Calculated properties

We ran r2SCAN+rVV10 on CsH$_{3}$PO$_{3}$F (space group P2$_{1}$/c, #14) and found that its electric field gradient V$_{zz}$ at F is 14.6 ×10²¹ V/m² and its η$_{Q}$(F) is 0.03.

We ran r2SCAN+U on NiFe$_{5}$(PO$_{4}$)$_{6}$ (space group P1, #1) and found that its average Bader charge of Ni is 1.63 e, its average Bader charge of Fe is 2.05 e, its average Bader charge of P is 3.90 e and its average Bader charge of O is -1.47 e.

We ran r²SCAN on Y$_{2}$RhGe (space group P2$_{1}$/m, #11) and found that its density of states at the Fermi energy is 0.63 per eV per atom.

We ran r²SCAN on ErIrSn (space group P-62m) and found that its average imaginary part of the interband relative permittivity (800–2500 nm) is 23.

When Ba$_{2}$PuRuO$_{6}$ (space group Fm$\bar{3}$m, #225) is calculated with r²SCAN, the magnetic moment is 0.20 μB per atom.

When Sc$_{3}$Ni$_{8}$Ga (space group R3m, #160) is calculated with r²SCAN, the Drude plasma energy ħΩ_p is 2.96 eV, the root-mean-square Fermi velocity is 2.26 ×10⁵ m/s, the ρλ is 13.4 ×10⁻¹⁶ Ω m², the minimum unscreened plasma frequency is 2.69 eV, the ħω_p (max) is 3.09 eV and the product of resistivity and electron mean free path along the most favourable axis is 12.4 ×10⁻¹⁶ Ω m².

When Zr$_{2}$Pd$_{4}$Al$_{3}$ (space group C2/m, #12) is calculated with r²SCAN, the average imaginary part of the interband relative permittivity (800–2500 nm) is 34.

We ran r²SCAN on Pd$_{2}$Ag (space group C2/m, #12) and found that its bulk modulus B is 152 GPa.